Cu₆CoSnS₈ [F4̄3m] was studied in r²SCAN, where its tin 5p occupation number per atom equals 2.0, its sulfur 3p occupation number per atom equals 4.8 and its centre of gravity of the occupied S 3p states with respect to the Fermi energy equals -3.76 eV.

Within r2SCAN+U, CaNi2TeO6 [R3] is found to have a nickel 3d occupation number per atom of 8.2, a mean energy of the filled nickel 3d states measured from the valence band edge of -2.57 eV, a tellurium 5s occupation number per atom of 0.7, a mean energy of the filled tellurium 5s states measured from the valence band edge of -9.59 eV, a tellurium 5p occupation number per atom of 1.2 and a mean energy of the filled tellurium 5p states measured from the valence band edge of -5.60 eV.

Within r²SCAN, Ag₂AuGe [C2/c] is found to have a ΔHf of 0.09 eV/atom.

BaBeUN₃ [P2₁/m] was studied in r²SCAN, where its CBM effective mass equals 0.81 m0.

Y₄Se₃S₂ [C2/m] was studied in r2SCAN+rVV10, where its yttrium 4d occupation number per atom equals 2.0, its selenium 4p occupation number per atom equals 4.6, its centre of gravity of the occupied Se 4p states with respect to the Fermi energy equals -4.79 eV, its sulfur 3p occupation number per atom equals 4.7 and its centre of gravity of the occupied S 3p states with respect to the Fermi energy equals -4.36 eV.

Sr₂Zn₅Ga₃ [P4̄m2] was studied in r²SCAN, where its bulk modulus B equals 58 GPa.

Within r²SCAN, CaIr₆Si₄ [P6̄m2] is found to have a plasma frequency of 3.40 eV, a square root of the mean-square Fermi velocity of 4.86 ×10⁵ m/s, a ρ0λ product of 21.9 ×10⁻¹⁶ Ω m², a lowest plasma frequency ωp of 3.33 eV, a plasma frequency along the direction where it is highest of 3.55 eV and a product of bulk resistivity and mean free path (ρ0λ) along the optimal axis of 20.4 ×10⁻¹⁶ Ω m².

InAl₂Br₈ [C2/m] was studied in r2SCAN+rVV10 shifted to the HSE06 gap, where its b-axis refractive index at 589 nm equals 1.88, its principal refractive index at 589 nm (4° from a) equals 1.89 and its index of refraction at 589 nm almost perpendicular to the ab-plane equals 2.01.

V7Ir [I4/mmm] was studied in r²SCAN, where its real dielectric function ε1(633 nm) equals -2.2 and its imaginary part of the relative permittivity at 633 nm equals 31.

DyCd [Pm3̄m] was studied in r²SCAN, where its absorption cross section per particle volume (C_abs/V) for a small sphere immersed in water, 400 to 700 nm equals 18 μm²/μm³ and its absorption cross section per particle volume (C_abs/V) for a small sphere immersed in water, 700 to 1350 nm equals 6.2 μm²/μm³.

Chevrel-phase YMo6S8 [R-3] was studied in r²SCAN, where its elastic modulus c15 equals 4.3 GPa.

AlSeBr7 [Pc] was studied in r2SCAN+rVV10, where its closest Al–Br contact distance equals 2.30 angstrom and its closest Se–Br contact distance equals 2.34 angstrom.

Within r²SCAN, NiRh4Al5 [P4/mmm] is found to have an average Ni Bader charge of -1.69 e, an average Rh Bader charge of -2.12 e and an average Al Bader charge of 2.04 e.

Within r2SCAN+U+rVV10, O1-nickel dioxide [P3̄m1] is found to have an ab-plane hole mass of 2.7 m0 and a c-axis hole effective mass of 2.7 m0.

Within r²SCAN, Zr₇O₈N₄ [P1̄] is found to have a shear elastic modulus of 90.6 GPa, a Young's modulus of 234 GPa, a negative ratio of transverse to axial strain of 0.29, a density of 5.84 g cm⁻³, a hydrostatic bulk modulus of 183 GPa and a universal anisotropy index (5G_V/GR + KV/KR − 6) of 0.48.

Sr₂Pt₂Ga₃Sn [Cm] was studied in r²SCAN, where its elastic modulus c11 equals 80.1 GPa, its elastic modulus c12 equals 39.9 GPa, its elastic modulus c13 equals 31.2 GPa, its elastic modulus c22 equals 141 GPa, its elastic modulus c23 equals 70.0 GPa and its elastic modulus c33 equals 102 GPa.

Within r2SCAN+rVV10, KLiSe2 [I-42d] is found to have a reflectance trough wavelength of 520 nm and a dip reflectance of 4 %.

AlCrIrO6 [P42nm] was studied in r2SCAN+U, where its closest Al–O contact distance equals 1.88 angstrom, its closest Cr–O contact distance equals 1.91 angstrom and its closest Ir–O contact distance equals 1.91 angstrom.

BaCaPCl [R3m] was studied in r2SCAN+rVV10, where its Cl NQCC (absolute value) equals 3.72 MHz and its highest Cl NQR frequency equals 1.86 MHz.

Within r²SCAN, AgCu2SiS4 [I-42m] is found to have an elastic modulus c11 of 100 GPa, an elastic modulus c12 of 75.8 GPa, an elastic modulus c13 of 67.7 GPa, an elastic modulus c33 of 93.4 GPa, an elastic modulus c44 of 30.7 GPa and an elastic modulus c66 of 38.4 GPa.

YIn2Sn [I-4m2] was studied in r²SCAN, where its average Y Bader charge equals 1.47 e, its average In Bader charge equals -0.38 e and its average Sn Bader charge equals -0.70 e.

sodium hydrogen selenate [P2₁/c] was studied in r²SCAN, where its B/G equals 1.81, its longitudinal wave velocity equals 4.00 km/s, its S-wave velocity VS equals 2.26 km/s, its average speed of sound equals 2.51 km/s, its θD equals 319 K and its minimum lattice thermal conductivity κ_min equals 0.86 W m⁻¹ K⁻¹.

Within r2SCAN+U, NiP2O7 [P-1] is found to have a CBM effective mass of 0.91 m0.

HfZr₉Al₂ [P4/mmm] was studied in r²SCAN, where its EFG Vzz (Hf) equals -9.24 ×10²¹ V/m², its asymmetry parameter of the electric field gradient at Hf equals 0.00, its Hf NQCC (absolute value) equals 753 MHz, its highest Hf NQR frequency equals 161 MHz, its EFG Vzz (Al) equals 0.35 ×10²¹ V/m² and its asymmetry parameter of the electric field gradient at Al equals 0.00.

Tm₅In₃ [P6₃/mcm] was studied in r²SCAN, where its reflectance trough wavelength equals 690 nm and its dip reflectance equals 54 %.

Within r²SCAN, BaPd₆O₁₂ [C2/m] is found to have a ΔHf of -0.81 eV/atom.

Within r2SCAN+rVV10, Rb₂GdYTe₄ [P3̄m1] is found to have a tellurium 5s occupation number per atom of 1.7, a mean energy of the filled tellurium 5s states measured from the valence band edge of -9.96 eV, a tellurium 5p occupation number per atom of 4.8 and a mean energy of the filled tellurium 5p states measured from the valence band edge of -1.58 eV.

Within r²SCAN, SrHf₂F₁₀ [C2/c] is found to have a hafnium 5d occupation number per atom of 1.4, a mean energy of the filled hafnium 5d states measured from the valence band edge of -2.84 eV, a fluorine 2p occupation number per atom of 5.6 and a mean energy of the filled fluorine 2p states measured from the valence band edge of -1.67 eV.

C₂₂H₃₂N₂O₁₁ [P1] was studied in r2SCAN+rVV10, where its carbon 2p occupation number per atom equals 2.7, its mean energy of the filled carbon 2p states measured from the valence band edge equals -4.26 eV, its hydrogen 1s occupation number per atom equals 0.6, its mean energy of the filled hydrogen 1s states measured from the valence band edge equals -5.36 eV, its oxygen 2p occupation number per atom equals 4.7 and its mean energy of the filled oxygen 2p states measured from the valence band edge equals -3.19 eV.

CsAuPaS₃ [Cmcm] was studied in r2SCAN+rVV10, where its ΔHf equals -1.43 eV/atom.

AcPd₄H₆ [P1] was studied in r²SCAN, where its ρλ along the worst axis equals 44.4 ×10⁻¹⁶ Ω m².

Within r2SCAN+U, CaFe3Ti4O12 [Im-3] is found to have a shear elastic modulus of 113 GPa, a Young's modulus of 288 GPa, a negative ratio of transverse to axial strain of 0.28, a density of 4.69 g cm⁻³, a hydrostatic bulk modulus of 217 GPa and a universal anisotropy index (5G_V/GR + KV/KR − 6) of 0.11.